DFT results

compound  case  method  remark  reactive adsorption energy from the gas (negative if exothermic) [eV]
Hf(OEt)4 adsorbed on amorphous SiO2 with 4.1 OH per nm²  coverage 0.34 per nm², reacted: split into HfC6H15O3 (on O) and C2H5O (on Si), 1 Hf-O bond opened  ωB97M-V//r2SCAN+rVV10  the same calculation in r2SCAN+rVV10 missed its lab check; one small patch, and a learned potential made the glass; counts from the monomer, though the vapour can be largely dimers; the surface is metastable, as it has a lower form; other products may be lower  -2.04